When a pair made of Se at a substitutional site and Cl at an interstitial site (Se_Si–Clᵢ) in diamond cubic elemental silicon in Fd3̄m, cubic (charge 0, spin 1/2, about Cs symmetry, nucleus: Se with 3 Si at 2.41 to 2.47 Å and 1 Cl at 2.69 Å, part of the defect, 2.46 Å from the atom with the most spin) is calculated with HSE06 (remark: probably depends on the cell's size; sensitive to the k-mesh), the net spin on the atom (in its Voronoi cell) is 0.035 electrons, the net s spin on the atom (in its PAW sphere) is 0.013 electrons, the net p spin on the atom (in its PAW sphere) is 0.015 electrons and the net d spin on the atom (in its PAW sphere) is 0.001 electrons. When a pair made of a La substitutional on Zr and H at an interstitial site (La_Zr–Hᵢ) in HfZrO₄ (hafnium zirconate) in Pc, monoclinic (polar orthorhombic phase, Hf and Zr in alternate (001) planes, charge +1, spin 1/2, about C1 symmetry, nucleus: Hf with 7 O at 2.02 to 2.34 Å, 2.08 Å from the atom with the most spin) is calculated with r²SCAN on HSE06 geometries (remark: a lower, rearranged state exists), the net spin on the atom (in its Voronoi cell) is -0.010 electrons. When Nb on Zr's site next to Sc on Zr's site in monoclinic ZrO2 in P21/c (charge +1, spin 1/2, about C1 symmetry, nucleus: Sc with 7 O at 2.12 to 2.31 Å, part of the defect, 2.2 Å from the atom with the most spin) is calculated with HSE06 (remark: a lower, rearranged state exists), the net spin on the atom (in its Voronoi cell) is -0.007 electrons, the net s spin on the atom (in its PAW sphere) is -0.001 electrons, the net p spin on the atom (in its PAW sphere) is -0.002 electrons and the net d spin on the atom (in its PAW sphere) is -0.007 electrons. When interstitial Fe in zinc-blende GaAs in F-43m (charge +2, spin 2, about C3v symmetry, nucleus: Ga with 4 As at 2.43 to 2.55 Å, 5.02 Å from the atom with the most spin, mean of 3 alike) is calculated with DD-PBE0 on HSE06 geometries, the net spin on the atom (in its Voronoi cell) is 0.022 electrons. We ran DD-PBE0 on HSE06 geometries on a pair made of a Sc substitutional on Hf and a Ta substitutional on Hf (Sc_Hf–Ta_Hf) in HfO₂ (hafnium dioxide) in Pca2₁, orthorhombic (charge +1, spin 1/2, about C1 symmetry, nucleus: Hf with 7 O at 2.01 to 2.24 Å, 2.24 Å from the atom with the most spin) (remark: the electron may be partly the host's own) and found that its net spin on the atom (in its Voronoi cell) is -0.012 electrons. When Ti on Si's site next to interstitial O in 4H-SiC in P63mc (4H polytype, charge -1, spin 1/2, on the quasi-cubic site of Si, about Cs symmetry, nucleus: Ti with 1 O at 1.95 Å and 4 C at 2.03 to 2.08 Å, part of the defect and with the most spin) is calculated with PBEsol on HSE06 geometries (remark: this charge is never the stable one; sensitive to the k-mesh), the net spin on the atom (in its Voronoi cell) is 0.310 electrons. We ran PBEsol on HSE06 geometries on a Sb substitutional on Ga (Sb_Ga) in zinc-blende gallium monophosphide in F4̄3m, cubic (charge -1, spin 1/2, about C3v symmetry, nucleus: P with 3 Ga at 2.32 to 2.35 Å and 1 Sb at 2.59 Å, 2.59 Å from the atom with the most spin, mean of 3 alike) and found that its net spin on the atom (in its Voronoi cell) is 0.052 electrons. We ran r²SCAN on HSE06 geometries on a Be substitutional on Al (Be_Al) in α-aluminium oxide (charge +2, spin 3/2, about C3 symmetry, nucleus: Al with 6 O at 1.85 to 1.97 Å, 1.92 Å from the atom with the most spin, mean of 3 alike) and found that its net spin on the atom (in its Voronoi cell) is -0.006 electrons. When a pair made of a Hf substitutional on La and a Hf substitutional on La (Hf_La–Hf_La) in A-type lanthanum(III) oxide (charge +1, spin 1/2, about C1 symmetry, nucleus: La with 7 O at 2.40 to 2.85 Å, 5.08 Å from the atom with the most spin) is calculated with r²SCAN on HSE06 geometries (remark: this charge is never the stable one), the net spin on the atom (in its Voronoi cell) is 0.053 electrons. When Ca on Ga's site next to Fe on Ga's site in wurtzite GaN in P63mc (charge 0, spin 2, about Cs symmetry, nucleus: Fe with 4 N at 1.82 to 1.95 Å, part of the defect and with the most spin) is calculated with DD-PBE0 on HSE06 geometries, the net spin on the atom (in its Voronoi cell) is 3.533 electrons. We ran r²SCAN on HSE06 geometries on a pair made of As at a substitutional site and Be at a substitutional site (As_C–Be_C) in cubic diamond (carbon) (charge 0, spin 1/2, about C3v symmetry, nucleus: C with 4 C at 1.53 to 1.54 Å, 4.91 Å from the atom with the most spin, mean of 3 alike) and found that its net spin on the atom (in its Voronoi cell) is 0.017 electrons. When a Hf substitutional on Al (Hf_Al) in wurtzite aluminium nitride in P6₃mc, hexagonal (charge 0, spin 1/2, about Cs symmetry, nucleus: Hf with 5 N at 2.02 to 2.94 Å, part of the defect and with the most spin) is calculated with DD-PBE0 on HSE06 geometries, the net spin on the atom (in its Voronoi cell) is 0.328 electrons. When C on P's site next to Cd on In's site in zinc-blende InP in F-43m (charge -1, spin 1/2, about C3v symmetry, nucleus: In with 4 P at 2.55 to 2.57 Å, 6.57 Å from the atom with the most spin, mean of 3 alike) is calculated with r²SCAN on HSE06 geometries, the net spin on the atom (in its Voronoi cell) is 0.005 electrons. When a pair made of an Al substitutional on Si and a Hf substitutional on Si (Al_Si–Hf_Si) in beta-trisilicon tetranitride in P6₃/m, hexagonal (charge 0, spin 1/2, about Cs symmetry, nucleus: Si with 4 N at 1.71 to 1.72 Å, 1.72 Å from the atom with the most spin) is calculated with r²SCAN on HSE06 geometries, the net spin on the atom (in its Voronoi cell) is 0.003 electrons. When a pair made of Bi at a substitutional site and S at a substitutional site (Bi_Ge–S_Ge) in alpha-germanium (at the measured lattice, charge 0, spin 1/2, about Cs symmetry, nucleus: Ge with 3 Ge at 2.43 to 2.45 Å and 1 Bi at 2.72 Å, 6.18 Å from the atom with the most spin) is calculated with DD-PBE0 on HSE06 geometries (remark: this charge is never the stable one; sensitive to the k-mesh), the net spin on the atom (in its Voronoi cell) is 0.022 electrons.